{"formula": "Ga-Zn-O in the amorphous phase (Ga:Zn at. ratio 5:1)", "case": "O atom (of a hydroxyl; neighbours Ga at 1.84 Å (which has 4 O), Ga at 1.95 Å (5 O); H at 0.977 Å; 0.98 Å from the defect) at interstitial H (charge +1; as a hydroxyl; nearest metals Ga at 2.4 Å, Ga at 2.4 Å, Ga at 2.8 Å, Zn at 2.9 Å and Ga at 3.0 Å)", "xc": "r2SCAN", "remark": "not checked against measurements; a learned potential made the glass; without the cell's charged background, about 0.2 eV higher per unit of positive charge; with the core hole its sign may differ", "initial-state O 1s core-level shift (CLS) from the mean O binding energy in the defect-free film [eV]": 1.11, "O 1s binding energy shift without final-state effects, relative to the same atom in the absence of the defect [eV]": 2.09}
{"formula": "a-In–Ga–Zn–O with cation ratio In:Ga:Zn = 3:1:2", "case": "O atom (bonded to 3 In and 1 Zn; 2.92 Å from the defect) at an O vacancy holding two H (charge 0; as two H on metals; the missing O was bonded to 4 In; nearest metals In at 2.1 Å, In at 2.2 Å, In at 2.5 Å, In at 2.5 Å and Ga at 3.6 Å)", "xc": "r2SCAN", "remark": "not checked against measurements; a learned potential made the glass; with the core hole its sign may differ", "initial-state O 1s core-level shift (CLS) from the mean O binding energy in the defect-free film [eV]": 0.44, "O 1s binding energy shift without final-state effects, relative to the same atom in the absence of the defect [eV]": 0.35}